Computed values

Ba2TiVO6 (I4/mmm) was studied in r2SCAN+U, where its gap slope with pressure equals -26.0 meV/GPa, its computed gap slope with log volume equals 4.27 eV, its computed least direct gap slope with log volume equals 4.27 eV, its log moment slope with log volume equals 0.81 and its hydrostatic bulk modulus equals 164 GPa.
Within DFT-r2SCAN, Cs$_{2}$TeOF$_{4}$ (Cmcm) is found to have a gap slope with pressure of -6.0 meV/GPa, a computed gap slope with log volume of 0.12 eV, a computed least direct gap slope with log volume of 0.17 eV and a hydrostatic bulk modulus of 19.6 GPa.
Within r2SCAN+rVV10, Ag$_{2}$HgSnTeS$_{3}$ (Cm) is found to have a gap slope with pressure of 26.8 meV/GPa, a computed gap slope with log volume of -1.22 eV, a computed least direct gap slope with log volume of -1.47 eV and a hydrostatic bulk modulus of 45.4 GPa.
hexagonal Y3MnInS7 (#173) was studied in DFT-r2SCAN, where its gap slope with pressure equals -33.1 meV/GPa, its computed gap slope with log volume equals 1.84 eV, its computed least direct gap slope with log volume equals 1.77 eV, its log moment slope with log volume equals 0.13 and its hydrostatic bulk modulus equals 55.7 GPa.
Zn$_{2}$NiTeO$_{6}$ (C2/c) was studied in r2SCAN+U, where its gap slope with pressure equals 31.7 meV/GPa, its computed gap slope with log volume equals -4.44 eV, its computed least direct gap slope with log volume equals -5.02 eV, its log moment slope with log volume equals -0.03 and its hydrostatic bulk modulus equals 140 GPa.
dittmarite-type KMgPO$_{4}$·H$_{2}$O was studied in DFT-r2SCAN, where its gap slope with pressure equals 126 meV/GPa, its computed gap slope with log volume equals -6.73 eV, its computed least direct gap slope with log volume equals -6.94 eV and its hydrostatic bulk modulus equals 53.2 GPa.
Within r2SCAN+U, MgMnTi$_{2}$O$_{6}$ (R3) is found to have a gap slope with pressure of -20.0 meV/GPa, a computed gap slope with log volume of 3.47 eV, a computed least direct gap slope with log volume of 3.45 eV, a log moment slope with log volume of 0.08 and a hydrostatic bulk modulus of 174 GPa.
C$_{2}$H$_{3}$K$_{2}$O$_{5}$P (P2$_{1}$/c) was studied in r2SCAN+rVV10, where its gap slope with pressure equals -2.0 meV/GPa, its computed gap slope with log volume equals 0.05 eV, its computed least direct gap slope with log volume equals -0.06 eV and its hydrostatic bulk modulus equals 26.4 GPa.